DFT results

| Formula | Space group | Case | Method | Remark | Cell volume per atom [Å^3/atom] |
|---|---|---|---|---|---|
| rhombohedral BaTl$_2$MoWO$_8$ | R3m | - | PBEsol | - | 17.7 |
| tetragonal Pb$_4$MgSe$_2$Te$_3$ | I4mm | - | r²SCAN+rVV10 | - | 30.7 |
| orthorhombic Ta-V-Cr-Mo compound TaV$_2$Cr$_4$Mo | Pmmm | - | HSE06 | - | 12.9 |
| tetragonal Ba-Zn-Cd compound BaZnCd$_6$ | P4/mmm | - | PET-MAD-S 1.6 (machine-learned potential) | - | 25.6 |
| Hf2O3 | C2/m | - | r²SCAN+D3(BJ) | - | 12.7 |
| tetragonal ordered Sr$_{0.8}$Ca$_{0.2}$S | I4/mmm | - | PET-OMat-S (machine-learned potential) | - | 27.0 |
| monoclinic ordered In$_{0.875}$Al$_{0.125}$N | Cm | at 8 GPa | GFN1-xTB (tight binding) | - | 15.4 |
| tetragonal iron vanadium silicide (FeV$_2$Si$_2$) | P4/mbm | - | r²SCAN | doubtful | 12.6 |